Simulation summary

formula & symmetry & case & method & result \\
\hline
SrPbO2 & P21/m & - & HSE06 hybrid DFT & theoretical smallest direct gap 3.32 eV \\
intermetallic Ag$_3$In$_2$ & P$\bar{3}$m1 & - & r2SCAN meta-GGA & bulk modulus B 75 GPa \\
RbScMo$_2$O$_8$ (rubidium scandium molybdenum oxide) & P$\bar{3}$m1 & (0001) slab & r2SCAN+rVV10 & surface energy per unit area 0.32 J/m2 \\
BiSc$_6$Se$_5$ (bismuth scandium selenide) & C2/m & - & r2SCAN meta-GGA & G 44 GPa; modulus of elasticity in tension 112 GPa \\
CsLaZnTe$_3$ (cesium lanthanum zinc telluride) & Cmcm & - & r2SCAN meta-GGA & largest principal value of the r2SCAN BTE lattice thermal conductivity tensor at 300 K 1.15 W/m·K; lattice thermal conductivity enhancement on isotopic purification at 300 K (r2SCAN) 0.5 % \\
LuInO$_3$ (lutetium indium oxide) & P6$_3$cm & - & r2SCAN meta-GGA & cell volume per atom 13.6 Å³/atom \\
Ag$_3$(SO$_4$)F & P$\bar{4}$3m & - & rev-vdW-DF2 & formation energy from the elements -0.91 eV atom⁻¹ \\
cubic antiperovskite Ca$_3$BiN & - & - & phonons at Γ and the response to a field (r2SCAN) & total (electronic + ionic) dielectric constant passed to AMSET 24.1; effective PO phonon energy ħω_PO 35 meV \\
ordered BiOBr$_{0.5}$Cl$_{0.5}$ & P4mm & - & r2SCAN+D4 & ρ 7.85 g/cm^3; energy relative to the most stable decomposition products 2 meV atom⁻¹ \\
SrSiN$_2$ & P2$_1$/c & - & r2SCAN+rVV10 with the gap of HSE06, with independent particles & largest principal static electronic refractive index n(0) 2.08; WDD single-effective-oscillator energy E$_o$ 8.9 eV \\
Sr$_2$BiTaO$_6$ (strontium bismuth tantalum oxide) & C2/m & (111) slab & r2SCAN meta-GGA & surface energy per unit area 0.60 J/m2 \\
trigonal Y2AsBr2 & P-3m1, No. 164 & - & phonons alone in r2SCAN, at 300 K & electronic mean free path ℓ at T = 300 K from r²SCAN, with any spin–orbit coupling correction included 9.0 nm; electron-phonon resistivity ρ$_e$-ph at T = 300 K 35.17 uOhm cm \\
MgSn2O3 & Cmcm & - & HSE06+D3 & theoretical electronic band gap 1.12 eV \\
Hf$_5$N$_2$ (hafnium nitride) & C2/c & (112) slab & r2SCAN meta-GGA & surface energy per unit area 2.06 J/m2 \\
Fe$_{14}$CoGe (iron cobalt germanide) & Cmmm & - & r2SCAN meta-GGA & ρ 8.04 g/cm^3; energy relative to the most stable decomposition products 14 meV atom⁻¹; cohesive energy (E$_{coh}$) 4.67 eV atom⁻¹; electronic DOS g(E$_F$) 0.49 per eV per atom \\
CdAl$_4$As$_4$Se & R3m & - & Boltzmann equation in r2SCAN & fraction of the phonon thermal conductivity carried by interband tunneling at 300 K (r2SCAN BTE) 0.63 %; r2SCAN Boltzmann-transport lattice thermal conductivity anisotropy (highest/lowest direction) at 300 K 3.88; lattice thermal conductivity along the least conductive direction at 300 K (BTE, r2SCAN) 5.43 W/m·K; mean relative phonon linewidth at 300 K (BTE, r2SCAN) 0.62 %; mean κ$_{lat}$ at T = 300 K obtained by solving the phonon Boltzmann equation with r2SCAN force constants 15.84 W/m·K; mean phonon thermal conductivity κ$_{ph}$ at 300 K and 20 nm grain size calculated with the r2SCAN functional 3.98 W/m·K \\
stannite Cu$_2$CdSiTe$_4$ & - & temperature: 300, mass of: Si, mass: 128.0 & Boltzmann equation in r2SCAN, with Si's mass set to 128 & orientation-averaged phonon thermal conductivity at 300 K from the Boltzmann transport equation using r²SCAN and a modified mass for one element 4.90 W/m·K; largest principal value of the r2SCAN BTE lattice thermal conductivity tensor at 300 K with the mass of one element artificially altered 5.20 W/m·K; smallest principal component of the lattice thermal conductivity tensor at 300 K from the Boltzmann transport equation with r²SCAN and a modified mass for one element 4.31 W/m·K; r2SCAN-BTE phonon thermal conductivity anisotropy factor (highest/lowest direction) at 300 K after changing the atomic mass of one element 1.20; mean phonon thermal conductivity of the isotopically pure crystal at 300 K from the Boltzmann transport equation in r2SCAN, with the mass of one element altered 4.96 W/m·K; mean phonon Γ/ω at 300 K (r2SCAN BTE, atomic mass of one species altered) 1.71 % \\
CaGe(PO$_4$)$_2$ & C2/c & - & PBE0 & formation energy from the elements -2.43 eV atom⁻¹ \\
double perovskite Ba$_2$ScSbO$_6$ & - & - & Boltzmann equation in the hybrid HSE06 & off-diagonal share of the lattice thermal conductivity at 300 K in an HSE06 BTE calculation 3.00 %; HSE06 Boltzmann-transport lattice thermal conductivity anisotropy (highest/lowest direction) at 300 K 1.00; smallest eigenvalue of the HSE06 κ$_l$ tensor at 300 K 8.33 W/m·K; HSE06-BTE average phonon linewidth normalized by frequency at 300 K 1.60 %; orientationally averaged κ$_{ph}$ at T = 300 K from the BTE with HSE06 force constants 8.33 W/m·K \\
PbNiF6 & R-3 & (01-12) surface & r2SCAN+U & surface energy per unit area 0.45 J/m2 \\
BaGa2Se4 & Cccm & - & r2SCAN, harmonic & softest optical mode frequency at the Γ point (r2SCAN, negative for an unstable mode) 35 cm⁻¹; highest zone-centre mode frequency from r²SCAN, neglecting LO–TO splitting 289 cm⁻¹; min. cell-doubling phonon freq. (r2SCAN, imaginary as negative) 23 cm⁻¹; frequency of the leading phonon instability in r²SCAN (negative, 0 if no mode is unstable) 0 cm⁻¹; ω$_{max}$ (r2SCAN) 289 cm⁻¹; r2SCAN phonon frequency averaged over all modes 141 cm⁻¹ \\
intermetallic AgAu$_4$In & C2/m & - & r2SCAN meta-GGA & G 17 GPa; modulus of elasticity in tension 50 GPa \\
Bi$_3$SbTe$_6$ & R$\bar{3}$m & (0001) slab & r2SCAN+rVV10 & surface energy per unit area 0.16 J/m2 \\
Ag$_3$AsS$_4$ & I$\bar{4}$2m & - & HSE06 hybrid DFT & theoretical electronic band gap 1.52 eV \\